With rev-vdW-DF2, we obtain for MoCp adsorbed on Mo(110) precovered with 10.7 O per nm² (1.12 nm² cell) (remark: the layer has a lower arrangement that the search missed) a d_min(Mo_ads-Mo_surf) of 2.55 Å, a largest Mo-C bond length inside the adsorbate of 2.37 Å and a d_max(C-C) within the adsorbate of 1.43 Å.